First-principles data

Q: What does r²SCAN+rVV10 give for monolayer H-terminated Si(110) (one H per top Si atom) after adsorbing 2.4 HF molecules per nm² (1.25 nm² slab cell) (remark: a rebuilt layer, which a real surface needn't reach; this method missed its lab check on level shifts)?
A: The ΔV_vac relative to the unmodified surface, referenced to the bulk-like potential in the slab interior is 0.48 eV.

Task: estimate the HSE06//r²SCAN+rVV10 result for the hydroxylated monoclinic HfO₂(1̄11) surface bearing 2.3 terminal OH/nm² and 2.3 bridging OH/nm², after 1.5 OH/nm² were substituted by F (1.31 nm² slab cell).
Answer: ΔV_vac relative to the unmodified surface, referenced to the bulk-like potential in the slab interior 0.16 eV

Q: What does rev-vdW-DF2//r²SCAN+rVV10 give for initially clean anatase TiO₂(101) after adsorption of 7.8 HF/nm² (1.16 nm² slab cell) (remark: a rebuilt layer, which a real surface needn't reach)?
A: The ΔV_vac relative to the unmodified surface, referenced to the bulk-like potential in the slab interior is 0.32 eV.

Q: What does rev-vdW-DF2//r²SCAN+rVV10 give for β-Si₃N₄(0001) (6.0 OH/nm², 6.0 NH/nm²) after F substitution of 0.7 OH/nm² (1.50 nm² slab cell) (remark: the starting surface has a lower form)?
A: The ΔV_vac relative to the unmodified surface, referenced to the bulk-like potential in the slab interior is -0.04 eV.